First-principles data

free-standing Hf0.5Zr0.5O2 slab (parent phase: polar orthorhombic Pca21, orientation: (100), cation layers: 6), both faces modified, each with 1 × (2 Cl replacing one O) per 26 Å² cell, Hf and Zr occupying alternate planes, polar along c by HSE06 on r²SCAN+rVV10 geometries (remark: not checked against measurements) → vacuum level step across the film (positive-polarization side minus negative-polarization side) -0.59 eV